First-principles data

[PBEsol ΔSCF on r2SCAN+rVV10 geometries] bare amorphous InGaZnO4, surface Ga atom (bonded to 3 O, and to Cl of the adsorbate; 1.1 Å below the adsorbate-free surface's top heavy atom) beside reacted Si2Cl6 (split into Cl5Si2 (on O and Zn) and Cl (on Ga)), coverage 0.86 per nm² (remark: its lab check passed, but had no case like this; one small patch, and a learned potential made the glass; other products may be lower): Ga 2p3/2 binding energy shift relative to the substrate peak = 0.72 eV